crystal, symmetry, system, method, remark, E_form (EF at midgap) [eV]
RbAuSe, Cmcm, "Au vacancy, in the growth that favours it most", r²SCAN+rVV10 with HSE06 band edges, -, 0.15
ThSrBr6, Pmma, "Tm replacing Th, at the allowed chemical potentials that minimize its formation energy", r²SCAN+rVV10 with HSE06 band edges, further charges may be stable, 0.74
wurtzite-derived Mg2PN3, -, "Al replacing Mg, at the allowed chemical potentials that minimize its formation energy", r²SCAN with HSE06 band edges, further charges may be stable, 0.86
Cu2HgSnTe2Se2, C2, "Ni on Sn's site, in the growth that favours it most", r²SCAN+rVV10 with HSE06 band edges, -, 0.79
cubic antiperovskite Ca3GeO, Pm-3m, "vacant Ge site, at the allowed chemical potentials that minimize its formation energy", r²SCAN with HSE06 band edges, further charges may be stable, 1.54
InGa2Sb3, Cc, "interstitial Ga, in the growth that favours it most", r²SCAN+rVV10 with HSE06 band edges, further charges may be stable, 1.62
Y2CaS4, Pnma, "Ca on the Y site, growth environment most conducive to this defect, lattice site 4c (0.39, 0.25, 0.92)", r²SCAN with HSE06 band edges, further charges may be stable, 0.41
HfInCuS4, Imma, "Cu on the In site, at the allowed chemical potentials that minimize its formation energy", r²SCAN with HSE06 band edges, further charges may be stable, 0.75